Calculated properties

r2SCAN gives YPdGa6 (P4/mmm) an incompressibility of 89 GPa.
PBEsol gives Li2BaSiS4 (I-42m) an incompressibility of 45 GPa.
r2SCAN gives Ni2Be (I4/mmm) an incompressibility of 205 GPa.
r²SCAN+rVV10 predicts that Si3C (P-4m2) has an incompressibility of 133 GPa.
r²SCAN+rVV10 predicts that rock-salt lutetium monotelluride has an incompressibility of 75 GPa.
r2SCAN predicts that Ni2AlSi3 (P-4m2) has an incompressibility of 166 GPa.
r2SCAN predicts that Sc3Te2Se (R-3m) has an incompressibility of 75 GPa.
r2SCAN predicts that discandium carbide (R-3m) has an incompressibility of 86 GPa.
r2SCAN predicts that LiMn10As4Te4 (P-42m) has an incompressibility of 20 GPa.
r2SCAN gives MgZn3O4 (R3m) an incompressibility of 143 GPa.
r2SCAN gives calcium magnesium metasilicate diopside an incompressibility of 116 GPa. Measurements on it find a bulk modulus of 114 GPa (diopside, 300 K).
PBEsol gives Ra2Pd2Au (Cmce) an incompressibility of 54 GPa.
r2SCAN predicts that CaPb3TeS3 (Pm-3m) has an incompressibility of 52 GPa.
r²SCAN+rVV10 gives Rb2ErGaF6 (Fm-3m) an incompressibility of 41 GPa.
r2SCAN predicts that orthorhombic calcium hafnate has an incompressibility of 170 GPa.
r2SCAN gives Y2BeSi3 (P6/mmm) an incompressibility of 100 GPa.
r2SCAN predicts that MgTi3N4 (Cmmm) has an incompressibility of 261 GPa.
r2SCAN gives Al2Si (Immm) an incompressibility of 92 GPa.
r2SCAN predicts that Ag2SiP2 (I-42d) has an incompressibility of 94 GPa.
r2SCAN predicts that Ta3C2N (R-3m) has an incompressibility of 342 GPa.
r2SCAN gives LiMn3Te4 (Pm-3m) an incompressibility of 53 GPa.
r²SCAN+rVV10 predicts that Mg3HgCd2Sb12 (C2) has an incompressibility of 35 GPa.
r2SCAN gives LiAl2NbN4 (P21) an incompressibility of 139 GPa.
r2SCAN predicts that NiPt2Se3 (P42/mbc) has an incompressibility of 115 GPa.
r2SCAN predicts that Cu2BeGeS4 (I-42m) has an incompressibility of 89 GPa.
r²SCAN+rVV10 predicts that CuPt-ordered InGaAs2 (R3m) has an incompressibility of 65 GPa.
r2SCAN gives Ag3PbGe4P6 (Fmm2) an incompressibility of 71 GPa.
PBEsol gives W2Re4CN (P-6m2) an incompressibility of 397 GPa.
PBEsol predicts that In5Se2S4 (C2/m) has an incompressibility of 50 GPa.
r2SCAN gives RuSi2 (Cmce) an incompressibility of 201 GPa.
r2SCAN gives CaNiSn3 (I4mm) an incompressibility of 67 GPa.
r²SCAN+rVV10 gives ScIn2S4 (C2/m) an incompressibility of 51 GPa.